DFT results

At the r²SCAN level, zinc substituting for germanium in Ga2Sr3GeSi (C2, monoclinic) (on 1 of 5 sublattice sites) shows a DOS within ~0.4 eV of EF of 0.316 states/eV per atom.
At the WC level, Hf substituting for Ti in MoSi2-type Ti2Pd (I4/mmm) (1 in 18) shows a DOS within ~0.4 eV of EF of 0.785 states/eV per atom.
At the GGA-PBEsol level, a neutral Y vacancy (next to 3 Sn, 3 Te and 2 Y) in Y10Sn3Te3 (P-62m) (32-atom cell) shows a DOS within ~0.4 eV of EF of 0.739 states/eV per atom.
According to GGA-PBEsol, a neutral zinc monovacancy in Al3Zn2La2 (P2_1/m, monoclinic) (28-atom supercell) has a DOS within ~0.4 eV of EF of 0.703 states/eV per atom.